Simulation summary

compound	theory	remark	result
a-Si$_{21.7}$Ge$_{11.7}$O$_{66.7}$	r2SCAN+rVV10	a learned potential made the glass; this method failed its lab check; its conductivities tend to be low	Allen-Feldman thermal conductivity at room temperature 0.735 W/m·K; 300 K thermal diffusivity 0.430 mm²/s
a-GeSiSe (atomic ratio Ge:Si:Se = 29:35:36)	r2SCAN with HSE06's shift	a learned potential made the glass	index of refraction at 1550 nm 3.274